First-principles data

Zr6CoRh2 (space group Amm2)
functional: r²SCAN
unscreened Drude plasma energy: 2.60 eV
minimum unscreened plasma energy over polarizations: 1.75 eV
energy of the lowest plasmon mode: 14.11 eV
localised surface plasmon Q factor (−ε$_1$/ε$_2$) for 633 nm light: 0.12
solar absorptance of an opaque sample: 38 %
visible light transmission (VLT) through a 10 nm film: 21 %

Y$_6$GeP$_2$Se$_3$ (space group C2/m)
functional: r²SCAN
stiffness coefficient c$_{46}$: -8.0 GPa

GdYZr$_2$Sb$_2$ (space group I4mm)
functional: r²SCAN+rVV10
electric field gradient (EFG) V$_{zz}$ at zirconium nuclei: -1.18 ×10²¹ V/m²
EFG asymmetry parameter η at the Zr site: 0.21
abs(C$_Q$) for Zr: 5.02 MHz
highest zero-field quadrupole resonance frequency of the Zr nuclei: 1.49 MHz

RbSc(SO4)2 (space group P-3m1)
functional: r²SCAN
hole effective mass in the ab plane: 4.0 m_e
effective hole mass along the crystallographic c axis: 5.4 m_e